Simulation summary

compound & symmetry & case & method & result \\
\hline
As1 Hf1 Rh1(10-10) slab & No. 189 & t$_{film}$ = 5.7 Å & r²SCAN & density of states within about 0.2 eV of the Fermi level 0.699 states/eV per atom \\
SnGe3Si6 & Imm2 & Ga substituting for Si (site 1 of 6), 1 in 18 & HSE06 & calculated widest gap near the Fermi level 0.427 eV; calculated gap between filled and empty levels 0.000 eV \\